Calculated properties

Task: estimate the r2SCAN meta-GGA result for La3YSn4 (Cm, monoclinic).
Answer: mean bond length at the La site for 7-fold coordination 3.376 Å and mean bond length at the Y site for 7-fold coordination 3.351 Å